First-principles data

In3Sb in Pmm2 (-3.6% biaxial strain in the (100) plane, other dimensions held) was studied in DFT (PBE), where its mean in-plane stress (negative in compression) equals -3.655 GPa.
Within DFT (PBE), ZrSi2O6 in C222 ((001) biaxial strain, ε = +4.5%) is found to have a mean in-plane stress (negative in compression) of 4.444 GPa.
Ba3ZrSn2O9 in Cmmm ((001) biaxial strain, ε = -1.5%) was studied in DFT (PBE), where its mean in-plane stress (negative in compression) equals -4.784 GPa.
Within DFT (PBE), ScCu2InO4 in P-3m1 (-3% biaxial strain in the (0001) plane) is found to have a mean in-plane stress (negative in compression) of -6.500 GPa.
Within DFT (PBE), Lu2Si2O7 (lutetium disilicate) in C2/m (+3% (001) biaxial strain, out-of-plane dimension fixed) is found to have a mean in-plane stress (negative in compression) of 9.157 GPa.
Within r2SCAN meta-GGA, SrPb3 in Pm-3m (-3% (001) biaxial strain, out-of-plane dimension fixed) is found to have a mean in-plane stress (negative in compression) of -3.054 GPa.
FeAsS in P21/c (-2.25% biaxial strain in the (001) plane, other dimensions held) was studied in DFT (PBEsol), where its mean in-plane stress (negative in compression) equals -11.26 GPa.
FeRu in Pm-3m (-1% biaxial strain in the (001) plane) was studied in DFT (PBEsol) (remark: doubtful), where its mean in-plane stress (negative in compression) equals 0.497 GPa.
GeFe2O4 in Fd-3m (+0.75% biaxial strain in the (111) plane) was studied in DFT (PBEsol) (remark: doubtful), where its mean in-plane stress (negative in compression) equals 1.532 GPa.
M'-type yttrium orthotantalate (-2.25% (001) biaxial strain, out-of-plane dimension fixed) was studied in DFT (PBEsol), where its mean in-plane stress (negative in compression) equals -9.091 GPa.
Within DFT (PBEsol), HfWO5 in Pm ((100) biaxial strain, ε = +3%) is found to have a mean in-plane stress (negative in compression) of 5.854 GPa.
Within DFT (PBE), Te3MoO12 in R-3 (+1% (0001) biaxial strain, out-of-plane dimension fixed) is found to have a mean in-plane stress (negative in compression) of 2.339 GPa.
Ba2TaSnO6 in P4/mmm ((001) biaxial strain, ε = +3%) was studied in DFT (PBEsol), where its mean in-plane stress (negative in compression) equals 8.800 GPa.
Co3ZnSi5 in P3m1 ((0001) biaxial strain, ε = +3.6%) was studied in DFT (PBE), where its mean in-plane stress (negative in compression) equals 7.352 GPa.
WTi2ReS8 in P-6m2 (+1.6% (0001) biaxial strain, out-of-plane dimension fixed) was studied in PBE+D3(BJ), where its mean in-plane stress (negative in compression) equals 3.389 GPa.
SrCuZnGe2 in I-4m2 ((001) biaxial strain, ε = -0.75%) was studied in DFT (PBEsol) (remark: doubtful), where its mean in-plane stress (negative in compression) equals -0.987 GPa.
ordered GeS0.25Te0.75 in Pm (+4.5% (010) biaxial strain, out-of-plane dimension fixed) was studied in DFT-LDA, where its mean in-plane stress (negative in compression) equals 2.722 GPa.
calcite-type gallium orthoborate ((0001) biaxial strain, ε = -3%) was studied in DFT (PBE), where its mean in-plane stress (negative in compression) equals -15.41 GPa.
Within PBE+SOC, In5Sn in R32 ((0001) biaxial strain, ε = -2%) is found to have a mean in-plane stress (negative in compression) of -0.225 GPa.
Y3In5N8 in Cmm2 (+2.4% biaxial strain in the (001) plane, other dimensions held) was studied in DFT-LDA, where its mean in-plane stress (negative in compression) equals 9.499 GPa.
Within DFT (PBEsol), TaCo2 in Fd-3m (-1% biaxial strain in the (111) plane) (remark: doubtful) is found to have a mean in-plane stress (negative in compression) of -5.651 GPa.
FeTeSe in Pmn21 ((001) biaxial strain, ε = +2%) was studied in DFT (PBE), where its mean in-plane stress (negative in compression) equals 4.649 GPa.
RbCuAlN2 in P-4m2 (+0.5% biaxial strain in the (001) plane) was studied in DFT (PBE) (remark: doubtful), where its mean in-plane stress (negative in compression) equals 0.697 GPa.
Within r2SCAN meta-GGA, PbSnSTe in Pmm2 ((001) biaxial strain, ε = -3%) is found to have a mean in-plane stress (negative in compression) of -2.631 GPa.
Within r2SCAN meta-GGA, MoPd2NiGe2 in P-4m2 ((100) biaxial strain, ε = -2.4%) is found to have a mean in-plane stress (negative in compression) of -3.203 GPa.
stannite copper cadmium germanium selenide ((001) biaxial strain, ε = -1.2%) was studied in DFT (PBEsol) (remark: doubtful), where its mean in-plane stress (negative in compression) equals -0.653 GPa.
Within MACE-MPA-0 (machine-learned potential), HfWO4 in Pc (-2.25% biaxial strain in the (100) plane) is found to have a mean in-plane stress (negative in compression) of -7.080 GPa.
ScIn2GaO6 in R3 ((0001) biaxial strain, ε = -2%) was studied in DFT (PBE), where its mean in-plane stress (negative in compression) equals -6.854 GPa.
ScGa2AlO6 in Cm ((001) biaxial strain, ε = +3%) was studied in DFT-LDA, where its mean in-plane stress (negative in compression) equals 9.684 GPa.
ScCu2GaO4 in P-3m1 (-3% biaxial strain in the (0001) plane) was studied in DFT (PBE), where its mean in-plane stress (negative in compression) equals -7.759 GPa.
Within DFT (PBE), ScGeSbTe4 in I-4m2 (+1.5% (001) biaxial strain, out-of-plane dimension fixed) is found to have a mean in-plane stress (negative in compression) of 1.817 GPa.
Within DFT (PBE), SnGeSi4N8 in Pm (-3% biaxial strain in the (001) plane) is found to have a mean in-plane stress (negative in compression) of -10.55 GPa.